We ran rev-vdW-DF2//r2SCAN+rVV10 on the etch step *AlF + HCl(g) → *AlF-Cl + H (on 1 N) (HCl splitting its H-Cl bond) on AlN(10-10) surface with one terminal Al-F bond per top-layer Al and one terminal N-H bond per top-layer N (cell area 0.93 nm²) (remark: not checked against measurements) and found that its adsorption energy before reaction (negative if bound) is -0.39 eV and its reaction energy (from the separated reactants to the product) is 0.66 eV.

We ran r2SCAN ΔSCF on r2SCAN+rVV10 geometries on a C atom (in a molecule with no bond to the surface; bonded to H, 2 C and Ru; one of 8 alike) of intact adsorbed Ru(EtCp)2 on pristine NiAl(110) (surface coverage 1.08 nm⁻²) (remark: not checked against measurements; the hole is probably overscreened in this small cell) and found that its core-level C 1s binding-energy shift (relative to C bonded to H, 2 C and Ru in gaseous Ru(EtCp)2, 1.43, 1.43 and 2.18 Å from its heavy neighbours, after adding the adsorbate-free surface's work function) is -0.83 eV and its final-state (screening) part of the C 1s shift (relative to C bonded to H, 2 C and Ru in gaseous Ru(EtCp)2, 1.43, 1.43 and 2.18 Å from its heavy neighbours, after adding the adsorbate-free surface's work function) is -1.37 eV.